Computed values

spinel iron thiochromite in No. 227 by DFT-PBEsol → magnetic moment per atom 0.3 μB per atom; vs measured: saturation moment per atom = 0.227 μB (spinel)
NbCo3 in No. 186 by optB86b-vdW → magnetic moment per atom 0.5 μB per atom; vs measured: NbCo3 (C15, Fd-3m): saturation moment per atom = 0.128 μB
γ′-trinickel aluminide in No. 221 by AM05 → magnetic moment per atom 0.2 μB per atom; vs measured: saturation moment per atom = 0.0575 μB (L12)
hcp lutecium by optB86b-vdW → magnetic moment per atom 0.0 μB per atom